Calculated properties

HSE06 hybrid DFT run on tetragonal NpBa2S6 (P4_2/nmc, tetragonal) finished: computed E_gap = 2.0 eV
HSE06 hybrid DFT run on trigonal Ta3Se4S2 (P3m1, trigonal) finished: computed E_gap = 0.0 eV
HSE06 hybrid DFT run on monoclinic VTl2KF6 (P2_1/c, monoclinic) finished: computed E_gap = 3.5 eV
HSE06 hybrid DFT run on Li2CdUSe4 (P2/m) finished: computed E_gap = 2.1 eV
HSE06 hybrid DFT run on monoclinic thallium tetrafluoroaluminate (C2/c, monoclinic) finished: computed E_gap = 5.5 eV
HSE06 hybrid DFT run on AcBiTiO6 (P-31c) finished: computed E_gap = 3.3 eV
HSE06 hybrid DFT run on Tl2ThSnS4 (P2/m) finished: computed E_gap = 1.4 eV
r2SCAN meta-GGA run on monoclinic La4B4Cl5 (C2/m, monoclinic) finished: computed E_gap = 0.0 eV
HSE06 hybrid DFT run on tetragonal K2TeBr4 (I4/mmm, tetragonal) finished: computed E_gap = 2.6 eV
GW (G₀W₀@r²SCAN) run on triclinic Hf3Lu4O12 (P-1, triclinic) finished: computed E_gap = 6.8 eV
r2SCAN meta-GGA run on hexagonal ordered Hf0.5Zr0.5Pt3 (P6_3/mmc, hexagonal) finished: computed E_gap = 0.0 eV
HSE06 hybrid DFT run on orthorhombic FeI3Br4 (Imm2, orthorhombic) finished: computed E_gap = 1.8 eV
r²SCAN+rVV10 run on K2UNpS6 (P21/c) finished: computed E_gap = 0.5 eV
r²SCAN+rVV10 run on CeTe2Se (Cmcm) finished: computed E_gap = 0.0 eV
HSE06 hybrid DFT run on orthorhombic beryllium bromide (Ibam, orthorhombic) finished: computed E_gap = 6.5 eV
HSE06 hybrid DFT run on triclinic HfNa6F12 (P-1, triclinic) finished: computed E_gap = 2.1 eV
r2SCAN meta-GGA run on rhombohedral AgRh2Mg4 (R-3m, rhombohedral) finished: computed E_gap = 0.0 eV
HSE06 hybrid DFT run on KAg2BiCl6 (R3) finished: computed E_gap = 4.0 eV
HSE06 hybrid DFT run on monoclinic Ba5As3O12S (P2_1/m, monoclinic) finished: computed E_gap = 1.4 eV
HSE06 hybrid DFT run on Na2Ti2Si2O9 (Pbcn) finished: computed E_gap = 5.1 eV
HSE06 hybrid DFT run on monoclinic PbCs2TeSe (P2_1/m, monoclinic) finished: computed E_gap = 1.6 eV
r2SCAN meta-GGA run on cubic Rh2MgSi (Fm-3m, cubic) finished: computed E_gap = 0.0 eV
HSE06 hybrid DFT run on trigonal VNpNaCl6 (P-31c, trigonal) finished: computed E_gap = 3.8 eV
HSE06 hybrid DFT run on monoclinic AgGe13Si17P (Pm, monoclinic) finished: computed E_gap = 0.0 eV